DFT results

α-GeSe, Ce at the Ge position; DD-RSH-CAM (remark: this charge state isn't settled); nearest-neighbour Ce–Se distance, charge state +1 2.95 Å; Ce displacement from the ideal lattice site, charge state +1 0.63 Å